DFT results

[HSE06] RbLiSiF₆ (No. 216): calculated VBM–CBM gap = 9.98 eV
[HSE06] CaIn₂As₂ (No. 194): calculated VBM–CBM gap = 0.56 eV
[HSE06] KAg₂VS₄ (No. 121): calculated VBM–CBM gap = 0.44 eV
[r2SCAN] AgMgF₅ (No. 15): calculated VBM–CBM gap = 0.72 eV